Computed values

Crystal, Symmetry, Case, Method, Remark, Result
"one nickel atom on an unsupported, defect-free monolayer of 1T-TiS2", -, -, r2SCAN+rVV10, this method missed its lab check, "maximum binding energy over all sites, relative to the free atom (positive = bound) 4.63 eV; transition-state energy for penetration relative to the free atom -2.49 eV; relative energy of the deepest site (zero: Ni atom in its bulk) 0.22 eV; transition-state energy for passing through the sheet, relative to bulk Ni 2.36 eV"
Cu, Fm-3m, "substitutional-interstitial Ru-H pair (Ru on the Cu site), 108-site supercell, 4.01 Å apart, sharing 1 host neighbour, H beside 6 Cu", PBEsol on rescaled r2SCAN geometries, not checked against measurements, Eb (positive if bound) 0.037 eV